First-principles data

At the ωB97M-V/SMD//B3LYP-D4 with no outer waters level, the triply charged cation [Au(H2O)4]³⁺ in water (singlet square-planar complex) shows an Au–Ow Wiberg bond index (min) of 0.41 and a highest Wiberg bond index (WBI) between Au and a coordinated water molecule of 0.42.